Computed values

1. CaZn3In (space group #107): r²SCAN bulk modulus 56 GPa